We ran r2SCAN meta-GGA on HfO2 in P21/c (baddeleyite structure, axes a < b < c, β = 100°, in hydrostatic tension) (remark: past the peak, where the crystal may have given way) and found that its hydrostatic tensile stress (at 3.2% mean linear strain) is 12.7 GPa. We ran rev-vdW-DF2//r²SCAN+rVV10 on the reaction RuO4 → RuO3* + O* at a full inhibitor layer of hexanethiol (bound by HexSH → C6H13S* + ½ H2; 5.7 per nm²), less one molecule per cell, on bare (0001) face of ruthenium (1.57 nm² cell) (remark: not checked against measurements) and found that its reaction energy (from the separated reactants to the adsorbed products) is -3.89 eV. We ran r²SCAN ΔSCF on r²SCAN+rVV10 geometries on a surface O atom (bonded to H and Zn, and to Zn of the adsorbate; 0.6 Å above the adsorbate-free surface's top heavy atom) beside the adsorbed product of the step O-ZnEt* + O3 → O-Zn(OOOEt)* (earlier: ZnEt2 binds at O-H and loses Et as C2H6) on hydroxylated wz-ZnO(0001) (5.6 μ-OH nm⁻²) (coverage 0.92 per nm²) (remark: its lab check passed, but had no case like this; the slab has an unscreened polarization field; the slab's own field lowers the top's lines by roughly 0.2 eV against the substrate's; the product may have lower forms) and found that its core-level O 1s binding energy (from the vacuum level of the adsorbate-free surface, calibrated to one measured line) is 534.95 eV, its core-level O 1s binding-energy shift (relative to the substrate's own line) is 1.67 eV and its initial-state part of the O 1s shift (relative to the substrate's own line) is 0.50 eV. We ran HSE06 hybrid DFT on interstitial H near the interface of nitrided SiO2 on the polar faces of 4H-SiC (1.5 Å into the amorphous SiO2 from interface 1, the Si face, (0001), of 4H-SiC against nitrided SiO2, bonded to 1 C at charge +2, bonded to 1 C at charge -1) (remark: one site in one model) and found that its net spin moment (charge state +2) is 1 μB, its length of the H atom's shortest bond, to C (charge state +2) is 1.086 Å, its intrinsic atomic orbital (IAO) charge of the H atom (charge state +2) is 0.21 e and its largest Hirshfeld spin of one atom, on C (charge state +2) is 0.68 μB. When the initial uptake of MoOCl4 after the inhibitor 3-hexyne (100 Pa; a full layer wherever it stays) on clean W(110) vs. amorphous SiO2 with 4.1 OH/nm² (precursor at 10 Pa) is calculated with transition-state theory on rev-vdW-DF2//r²SCAN+rVV10 (no better than guessing on published processes) (remark: this method missed its lab check on sticking probabilities; first steps on ideal surfaces, not a film's selectivity; one patch of a glass that a learned potential made; the limits are for a further step that takes 1 s or no time; the slab has a lower form; this approach missed its lab check on selectivity; uptake on W(110) is rough), the lower limit of log10 of the uptake rate on W(110) over that on SiO2 (250 °C) is -5.3, the lower limit of log10 of the uptake rate on W(110) over that on SiO2 (400 °C) is -7.1, the lower limit of log10 of the uptake rate on W(110) over that on SiO2 (550 °C) is -8.2, the upper limit of log10 of the uptake rate on W(110) over that on SiO2 (250 °C) is -3.1, the upper limit of log10 of the uptake rate on W(110) over that on SiO2 (400 °C) is -2.5 and the upper limit of log10 of the uptake rate on W(110) over that on SiO2 (550 °C) is -2.0. We ran r²SCAN+rVV10 on rev-vdW-DF2 geometries on an ordered monolayer of the sulfonic acid C12H26O3S (R-SO3H → RSO3* + ½ H2, R = dodecyl) on Cu(111) (clean surface) (3.64 molecules per nm², 1 per cell) (remark: not checked against measurements) and found that its reaction energy per molecule (from the uncoated surface and the gas, negative if favourable) is -2.18 eV and its work function of the uncoated surface is 4.95 eV. When TiSi (titanium monosilicide) in Pnma (stoichiometric crystal) is calculated with PBEsol + transition-state theory with r²SCAN vibrations (remark: the same calculation in r2SCAN missed its lab check on diffusion in compounds; leaves out a mechanism that could be faster; a lower path may exist), the Arrhenius activation energy at 300 °C of the net-transport (not tracer) diffusivity of whole formula units (along a) is 5.73 eV, the log10 of the net-transport (not tracer) diffusivity of whole formula units in cm²/s at 100 °C (along a) is -75.8, the log10 of the net-transport (not tracer) diffusivity of whole formula units in cm²/s at 300 °C (along a) is -48.8 and the log10 of the net-transport (not tracer) diffusivity of whole formula units in cm²/s at 400 °C (along a) is -41.3. We ran PBE0-D3(BJ)/SMD//B3LYP-D4 with no outer waters on the aqueous half-reaction [Ce(OH)4(H2O)2] + H⁺ + e⁻ ⇌ [Ce(OH)3(H2O)3] (remark: the same calculation in ωB97M-V/SMD missed its lab check; the method's mean absolute error on like measurements is 0.38 V) and found that its standard reduction potential vs SHE is 0.88 V. We ran r²SCAN on r²SCAN+rVV10 geometries on an N atom (in C9H24HfN3; bonded to 2 C and Hf; one of 3 alike) of the adsorbed product of the step O-H* + Hf(NEtMe)4 → O-Hf(NEtMe)3* + HNEtMe on Si(100)-(2×1), with one OH and one H on each dimer, and every OH on the same side of the row (coverage 0.85 per nm²) (remark: the product may have lower forms) and found that its Bader charge of N (ground state) is -1.32 e, its Bader charge of N (with the core hole, counting its charge) is -1.21 e, its adsorbate's gain of Bader electrons with the core hole (which overstates the charge transfer) is 0.13 and its range of the initial-state N 1s shifts over the like atoms (highest less lowest) is 0.22 eV. When the gas-phase dissociative electron attachment e⁻ + InMe3(SMe2) → InMe2(SMe2)⁻ (as loosely held pieces) + CH3 is calculated with r²SCAN-D4//ωB97X-D3(BJ) (remark: not checked against measurements), the thermochemical threshold energy at 0 K is 1.57 eV. We ran DD-PBE0 on HSE06 geometries on B on Si's site in Si2N2O in Cmc21 (charge 0, spin 1/2, about C1 symmetry, nucleus: O with 2 Si at 1.62 to 1.64 Å, 2.77 Å from the atom with the most spin) and found that its isotropic ¹⁷O hyperfine coupling a is -4.19 MHz, its axial ¹⁷O hyperfine coupling b (A∥ = a + 2b) is -3.95 MHz, its quadrupole coupling eQVzz/h of ¹⁷O is -5.61 MHz and its net spin on the atom (in its Voronoi cell) is 0.020 electrons. When the gas-phase reaction Te(NHtBu)2 → Te(NH2)(NHtBu) + Me2C=CH2 is calculated with ωB97M-V//PBE0-D3(BJ) (remark: not checked against measurements), the reaction enthalpy at 298 K is 70.0 kJ/mol, the Gibbs energy of reaction at 298 K and 1 bar is 11 kJ/mol, the Gibbs energy of reaction at 500 K and 1 bar is -30 kJ/mol and the Gibbs energy of reaction at 700 K and 1 bar is -71 kJ/mol. When the reaction MoOCl4(g) + 3/2 N2H4(g) → Mo(s) + 3/2 N2(g) + 4 HCl(g) + H2O(g) is calculated with ωB97M(2) with measured sublimation enthalpies (remark: the same calculation in ωB97M-V missed its lab check), the reaction enthalpy at 298 K is -1.81 eV. When an O atom (bonded to 1 Ga and 2 Zn; 3.94 Å from the defect) at an O vacancy holding one H (charge +1; as H on metal; the missing O was bonded to 2 In and 2 Zn; nearest metals Zn at 1.8 Å, In at 2.1 Å, In at 2.3 Å, Zn at 2.5 Å and In at 3.1 Å) in amorphous In-Ga-Zn-O (In:Ga:Zn = 1:1:2) is calculated with r2SCAN meta-GGA (remark: such values missed their lab check; a learned potential made the glass; the sign means little, as η is near 1), the quadrupole coupling C_Q of ¹⁷O is 4.50 MHz and the field-gradient asymmetry η is 0.94. When Si–C bond cleavage by aqueous HF2⁻ in the low-k organosilicate cluster model Si(OH)F2-CH3 (3 further explicit waters, etchant at 1 mol/L, associative path) is calculated with ωB97M-V/SMD//B3LYP-D4 (remark: this method missed its lab check; B3LYP-D4 and ωB97M-V disagree, so the saddle may be misplaced), the gas-phase electronic part of the Gibbs energy barrier at 25 °C is 22.9 kJ/mol, the continuum solvation part of the Gibbs energy barrier at 25 °C is 36.0 kJ/mol, the zero-point part of the Gibbs energy barrier at 25 °C is 7.5 kJ/mol, the thermal enthalpy part of the Gibbs energy barrier at 25 °C is -1.9 kJ/mol and the entropic (-TΔS) part of the Gibbs energy barrier at 25 °C is 57.6 kJ/mol. When an isolated neutral V–Te atom pair (lowest electronic state found, head-on collision, by centre-of-mass energy) is calculated with scalar-relativistic CCSD(T) (remark: not checked against measurements), the distance of closest approach (at 1000 eV) is 0.613 Å and the distance of closest approach (at 3000 eV) is 0.4309 Å. When the second transition state in the aqueous oxidation of the Si-Ge bond of SiH2(OH)-Ge(GeH3)3 (a cluster model of SiGe) by peracetic acid (3 further explicit waters, etchant at 1 mol/L, multistep oxidation; at this point: 2 H transfers) is calculated with B3LYP-D4/C-PCM, the Si-Ge distance (bond to the leaving group) is 2.430 Å and the magnitude of the imaginary frequency is 482 cm-1. When the elementary step SiClF* + * → SiCl* + F* on NbSi2(10-12) with Si termination is calculated with rev-vdW-DF2 (remark: this method missed its lab check; the surface itself rearranges), the activation barrier from the adsorbed reactant is 0.42 eV. We ran r²SCAN+SOC on SrMg in Pm-3m (r2SCAN structure) and found that its mean Fermi velocity is 6.47 ×10⁵ m/s. When a Ga atom (neighbours O at 1.80, 1.81 and 1.81 Å; H at 1.72 Å; nearest metal Zn at 2.97 Å; 1.72 Å from the defect) at an O vacancy holding one H (charge -1; as H on metal; the missing O was bonded to 2 In, 1 Ga and 1 Zn; nearest metals Ga at 1.8 Å, In at 1.9 Å, Zn at 2.6 Å, In at 3.0 Å and Ga at 3.6 Å) in amorphous In-Ga-Zn oxide (In:Ga:Zn = 1:3:2) is calculated with r²SCAN ΔSCF (remark: not checked against measurements; a learned potential made the glass; it may ionize in a larger cell; metals trap two of the electrons, and in HSE06 such forms are almost never as stable as charge +1; without the cell's charged background, about 0.2 eV higher per unit of positive charge), the core-level Ga 2p binding-energy shift (relative to its element's mean in the defect-free film) is 0.11 eV. When the C(O)-K(i) complex in α-quartz silicon dioxide in P3221 (charge +1, C1 symmetry) is calculated with HSE06 at r²SCAN's lattice, the mean distance from C to 2 Si neighbours (for the defect's C) is 1.820 Å. We ran r2SCAN meta-GGA on Rb4Au7Sn2 in R-3m (r2SCAN structure) and found that its mean Fermi velocity is 5.49 ×10⁵ m/s. When Hf on Al's site in alpha-Al2O3 in R-3c (in its lowest form at each charge) is calculated with HSE06 hybrid DFT (remark: not checked against measurements), the relaxation volume (charge 0) is 11.3 Å³. We ran r2SCAN meta-GGA on S migration by the interstitial mechanism in W in Im-3m (remark: not checked against measurements; the barrier differs much at the rougher settings that chose the path) and found that its migration barrier for diffusion in three dimensions (without zero-point energy) is 0.21 eV and its migration barrier for diffusion in three dimensions (with zero-point energy) is 0.19 eV.